DFT-r2SCAN predicts that Ca2TeF2 (I4/mmm) has a vib. free energy (50 K) of 36 meV atom⁻¹, a vib. free energy (100 K) of 33 meV atom⁻¹, a vib. free energy (200 K) of 17 meV atom⁻¹, a vib. free energy (298 K) of -10 meV atom⁻¹, a vib. free energy (600 K) of -134 meV atom⁻¹ and a vib. free energy (1000 K) of -357 meV atom⁻¹.
DFT-r2SCAN gives matlockite-type NdOCl (absolute temperature 300 K) a median speed of heat-carrying phonons along the highest-κ direction of 2.1 km/s and a κ-weighted median phonon lifetime for transport along the most conductive direction of 4.8 ps.
DFT-r2SCAN gives Ag2CrSe2F (Pmmn) (remark: has imaginary modes; may be too low, without LO-TO splitting) an upper limit of the phonon spectrum of 271 cm^-1.
r2SCAN+U predicts that CaZnFe(AsO4)2(O2) (P-1) has an average on-site force constant of Ca of 93 N/m, an average on-site force constant of Zn of 148 N/m, an average on-site force constant of Fe of 239 N/m, an average on-site force constant of As of 767 N/m and an average on-site force constant of O of 267 N/m.